Calculated properties

Compound  System  Functional  Remark  Shortest bond from adsorbate H to surface Si [Å]
atomic H adsorbed on Ir(111) precovered with 15.5 Si per nm²  1.61 nm² cell  rev-vdW-DF2  -  1.49
H_ad on the Si-terminated tetragonal MoSi$_{2}$(112) slab already carrying Si adatoms at an areal density of 14.5 nm⁻²  1.24 nm² of surface per periodic cell  rev-vdW-DF2  the layer is metastable  1.50